{"formula": "ZrTiSi2", "sg": "Pmn2_1", "xc": "DFT (PBE)", "remark": "doubtful: it includes the strain energy of another functional's geometry", "enthalpy of formation [eV/atom]": -0.84}
{"formula": "chalcopyrite CuInSe2", "sg": "I-42d", "case": "(110) surface, t_film = 6.1 Å", "xc": "PET-MAD-S 1.6 (machine-learned potential)", "surface formation energy [J/m^2]": 0.41}
{"formula": "Cd3HgTe4", "sg": "P-43m", "xc": "DFT-LDA", "remark": "doubtful: it includes the strain energy of another functional's geometry", "alloy formation enthalpy from the F-43m parent compounds CdTe and HgTe [meV/atom]": 3.137}
{"formula": "MgBeO2", "sg": "P3m1", "case": "(11-20) surface, t_film = 13.5 Å", "xc": "HSE06@PBE", "ionization potential [eV]": 6.53}